DFT results

Cs3PS4 (I-43m, cubic) by AM05 → calculated electronic band gap 2.56 eV
gamma-Ge3N4, [001] axis strained uniaxially by +1% by HSE06 → calculated electronic band gap 3.40 eV
BaSrSi4 (Immm) by HSE06 → calculated electronic band gap 0.00 eV
Al2Ga4P5Sb (P3m1, trigonal) by r²SCAN (remark: doubtful: the gap is so narrow that the bands may be crossed or inverted) → calculated electronic band gap 0.08 eV